compound & case & functional & shortest O–Mo bond length [Å] & longest O–Mo bond [Å] \\
\hline
Mo(110), with half a layer of O in threefold hollows (2×1) & surface O atom (bonded to 3 Mo; level with the surface's top heavy atom; one of 8 alike) & r²SCAN+rVV10 & 2.02 & 2.05 \\